Computed values

- nickel manganese telluride (Ni$_2$MnTe$_3$) in P6$_3$/mmc, No. 194: r2SCAN bulk elastic modulus 62 GPa
- AgCdAlTe3 in Cm: r2SCAN bulk elastic modulus 44 GPa